Computed values

[DFT-LDA] bilayer of H-MoSeTe (Se-Mo-Te from the bottom) in AbA AcA stacking, sites lettered from the bottom, anions in capitals (remark: not checked against measurements): total energy relative to the AbA BaB configuration = 90.88 meV per unit cell, interlayer spacing d (between the facing atomic planes) = 3.900 angstrom, Δφ (electrostatic potential in vacuum, above minus below) = 1299.0 mV